Compound & Space group & Case & Theory & Result \\
\hline
trigonal Na3In2GaO6 & P-31m & +2% uniaxial strain along [0001], other dimensions held & r²SCAN & lowest optical phonon at the zone centre (negative if imaginary) 77.87 cm⁻¹; mean electronic relative permittivity 3.478; long-wavelength refractive index (mean over directions) 1.865; birefringence (extraordinary less ordinary index) -0.191 \\
monoclinic CaMnS2O8 & C2/m & on the lattice of CaCoS2O8 & PBEsol+DMFT & largest lasting moment of a d shell in the paramagnet 4.861 μB; largest instantaneous moment of a d shell 4.875 μB \\